Task: estimate the optPBE-vdW result for Zr$_{3}$Ti$_{3}$NiSb$_{2}$ (space group No. 157).
Answer: D(E) averaged from about 0.4 eV below to about 0.4 eV above E$_{F}$ 1.038 states/eV per atom

Q: What does SevenNet-0 (machine-learned potential) give for the point defect N$_{O}$ (site 1 of 2) in NaLa$_{2}$TaO$_{6}$ (space group No. 146) (site fraction 1/24)?
A: The ΔE$_{sub}$ is 4.63 eV.

Q: What does GGA-PBEsol give for Ca6Zn5Sn (space group Immm)?
A: The Debye temperature from elastic constants is 280.2 K.

Task: estimate the HSE06 hybrid DFT result for the ordered Si$_{0.5}$Sn$_{0.5}$ (001) surface (space group No. 199) (d$_{slab}$ = 14.3 Å, hydrogen termination).
Answer: D(E) averaged from about 0.2 eV below to about 0.2 eV above E$_{F}$ 0.131 states/eV per atom

Task: estimate the GGA-PBEsol result for the point defect Br$_{B}$ in hexagonal TaB$_{2}$ (site fraction 1/16).
Answer: D(E) averaged from about 0.4 eV below to about 0.4 eV above E$_{F}$ 0.296 states/eV per atom

Task: estimate the PBEsol+D3(BJ) result for the AuInSn (110) surface (space group No. 216) (11.7 Å thick layer).
Answer: WF 4.33 eV

Q: What does GGA-PBEsol give for HfMn$_{3}$Pt$_{12}$ (space group No. 123)?
A: The D(E) averaged from about 0.4 eV below to about 0.4 eV above E$_{F}$ is 0.716 states/eV per atom, the spin polarization around the Fermi energy is 31.75 % and the largest local spin magnetic moment μ$_{spin}$ is 3.838 μ_B.

Q: What does DD-r2SCANH give for the point defect S$_{O}$ (site 1 of 3) in Sr$_{2}$Zr$_{3}$O$_{8}$ (space group No. 12) (site fraction 1/16)?
A: The calculated maximum bandgap in the neighbourhood of the Fermi energy is 6.003 eV and the calculated HOMO-LUMO energy gap ΔE$_{HL}$ is 6.003 eV.

Q: What does r2SCAN+rVV10 give for TiCu$_{2}$Al$_{4}$ (space group No. 160)?
A: The D(E) averaged from about 0.2 eV below to about 0.2 eV above E$_{F}$ is 0.464 states/eV per atom.

Q: What does PBEsol+DMFT give for a 2D sheet of VSn$_{2}$S$_{4}$Se$_{2}$ (space group No. 12) (2-layer)?
A: The maximum PM-phase persistent d-shell moment is 1.065 μ_B, the max. instantaneous d moment is 1.929 μ_B and the quasiparticle mass enhancement is 2.015.

Task: estimate the ωB97X result for the point defect Sn$_{Ge}$ in Ba$_{2}$GeSe$_{4}$ (space group No. 11) (site fraction 1/4).
Answer: calculated maximum bandgap in the neighbourhood of the Fermi energy 7.143 eV and calculated HOMO-LUMO energy gap ΔE$_{HL}$ 7.143 eV

Q: What does GGA-PBEsol give for the Ba$_{2}$Zn$_{2}$O$_{2}$SeTe (11$\bar{2}$0) surface (space group No. 156) (4.2 Å thick layer)?
A: The CBM depth below vacuum is 1.83 eV.